Calculated properties

MACE-MPA-0 (machine-learned potential) predicts that ordered Ta$_{1.5}$Nb$_{1.5}$C$_{2}$ in P3m1, no. 156 has an enthalpy of formation of -0.41 eV per atom.

vdW-DF2 gives TaHf3Se2Te6 in P3m1 (remark: doubtful: it includes the strain energy of another functional's geometry) an enthalpy of formation of -0.55 eV per atom.

MACE-MPA-0 (machine-learned potential) gives Ni$_{2}$AgCuIn$_{2}$ in Amm2, no. 38 an enthalpy of formation of 0.01 eV per atom.

DFT (PBE) predicts that ScNbSn$_{2}$ in Pmn2$_{1}$, no. 31 has an enthalpy of formation of -0.21 eV per atom.

LAK predicts that ordered PtS$_{0.5}$SeTe$_{0.5}$ in Pm, no. 6 (remark: doubtful: it includes the strain energy of another functional's geometry) has an enthalpy of formation of -0.34 eV per atom.

As measured, PbTiO3 (distorted CaTiO3 type, P4mm) has a formation enthalpy of -286.5 kcal/mol (298 K). DFT (PBE) predicts that PbTiO$_{3}$ in Amm2, no. 38 has an enthalpy of formation of -2.28 eV per atom.

DFT (PBE) gives Nb$_{8}$N$_{5}$ in Cmmm, no. 65 an enthalpy of formation of -0.93 eV per atom.

DFT-LDA gives ordered In$_{0.125}$Ga$_{0.75}$Sc$_{0.125}$N in P$\bar{4}$2m, no. 111 (remark: doubtful: it includes the strain energy of another functional's geometry) an enthalpy of formation of -0.73 eV per atom.

DFT (PBEsol) gives ZrTiWN$_{3}$ in P3m1, no. 156 an enthalpy of formation of -1.29 eV per atom.

MACE-MPA-0 (machine-learned potential) predicts that Sr2TiSnO6 in I4/m has an enthalpy of formation of -2.83 eV per atom.

SCAN gives CdBe$_{3}$S$_{2}$Se$_{2}$ in P3m1, no. 156 (remark: doubtful: it includes the strain energy of another functional's geometry) an enthalpy of formation of -0.93 eV per atom.

DFT (PBEsol) predicts that GaScNAs in P3m1 has an enthalpy of formation of -0.90 eV per atom.

revPBE gives ordered Hf$_{0.75}$Ti$_{0.25}$O$_{2}$ in P$\bar{4}$m2, no. 115 (remark: doubtful: it includes the strain energy of another functional's geometry) an enthalpy of formation of -3.17 eV per atom.

MACE-MPA-0 (machine-learned potential) predicts that InAlO$_{3}$ in R$\bar{3}$, no. 148 has an enthalpy of formation of -2.39 eV per atom.

LAK gives CsAu$_{2}$Br$_{3}$ in Cmcm, no. 63 (remark: doubtful: it includes the strain energy of another functional's geometry) an enthalpy of formation of -0.89 eV per atom.

revPBE gives wurtzite Si$_{0.5}$Ge$_{0.5}$ an enthalpy of formation of 0.05 eV per atom.

PBE+U predicts that Cr$_{2}$Sb$_{2}$Al$_{2}$O$_{9}$ in Pbam, no. 55 has an enthalpy of formation of -2.53 eV per atom.

DFT (r2SCAN) predicts that PtCu in P3m1, no. 156 has an enthalpy of formation of -0.13 eV per atom.

DFT (r2SCAN) predicts that GaInO3 in R-3 has an enthalpy of formation of -1.96 eV per atom.

DFT-LDA predicts that Ba$_{2}$ZrSnO$_{6}$ in P4/mmm, no. 123 has an enthalpy of formation of -3.23 eV per atom.

DFT (PBE) predicts that PbGeSb2TeSe4 in Cm has an enthalpy of formation of -0.24 eV per atom.

optB88-vdW predicts that ordered PbZnSeTe$_{0.5}$S$_{0.5}$ in P3m1, no. 156 has an enthalpy of formation of -0.47 eV per atom.

PBE+U gives EuNi3Al6 in Pmmn an enthalpy of formation of -0.49 eV per atom.

Experimentally, TiO2 (I41/amd) has a formation enthalpy of -938.7 kJ/mol, or -3.243 eV/atom (anatase, 298.15 K). DFT-LDA predicts that anatase TiO2 in I41/amd has an enthalpy of formation of -3.40 eV per atom.